First-principles data

r²SCAN+rVV10 gives a dilute Mg solute in HgTe in F-43m (remark: it replaces Hg) a ΔH_soln (at solute saturation) of 0.11 eV and a solute relaxation volume of -2.7 Å³ per solute atom. r²SCAN gives an isolated Fe impurity in TiCuGe in #62 (remark: it replaces Cu) a ΔH_soln (at solute saturation) of 0.12 eV, a solute relaxation volume of 0.0 Å³ per solute atom and a solute magnetic moment of 2.3 μB. r²SCAN predicts that an isolated Sc impurity in τ-boride Ta₂Ni₂₁B₆ (remark: it replaces Ta) has a ΔH_soln (at solute saturation) of -0.03 eV and a solute relaxation volume of 1.7 Å³ per solute atom. r²SCAN predicts that an isolated Sb impurity in Zr₆Co₁₆Si₇ in #225 (remark: it replaces Si) has a ΔH_soln (at solute saturation) of 1.21 eV and a solute relaxation volume of 9.7 Å³ per solute atom. r²SCAN predicts that an isolated Pd impurity in Co₂Ta₉S₆ in #189 (remark: it replaces S) has a ΔH_soln (at solute saturation) of 0.87 eV and a solute relaxation volume of -2.1 Å³ per solute atom. r²SCAN predicts that a dilute As solute in Rh4Si5 in P21/m (remark: it replaces Si) has a ΔH_soln (at solute saturation) of 0.58 eV and a solute relaxation volume of 2.6 Å³ per solute atom. r²SCAN gives an isolated P impurity in Cu2Sb-type MnAlGe in #129 (remark: it replaces Ge) a ΔH_soln (at solute saturation) of 0.74 eV and a solute relaxation volume of -2.4 Å³ per solute atom. r²SCAN predicts that an isolated Pd impurity in C40 TaSi₂ (remark: it replaces Si) has a ΔH_soln (at solute saturation) of 1.48 eV and a solute relaxation volume of 5.3 Å³ per solute atom. r²SCAN gives a dilute B solute on Si's site in Pd2Si in P-62m a ΔH_soln (at solute saturation) of 0.57 eV and a solute relaxation volume of -7.6 Å³ per solute atom. r²SCAN predicts that an isolated Au impurity in ScB₉N in #166 (remark: it replaces Sc) has a ΔH_soln (at solute saturation) of 1.56 eV and a solute relaxation volume of 2.9 Å³ per solute atom. r²SCAN predicts that an isolated Bi impurity in Ca₂RuO₄ in #14 (remark: it replaces Ca) has a ΔH_soln (at solute saturation) of 0.51 eV and a solute relaxation volume of 5.3 Å³ per solute atom. r²SCAN gives a dilute Au solute in Ti2C in Fd-3m (remark: it replaces Ti) a ΔH_soln (at solute saturation) of 4.16 eV and a solute relaxation volume of -0.7 Å³ per solute atom.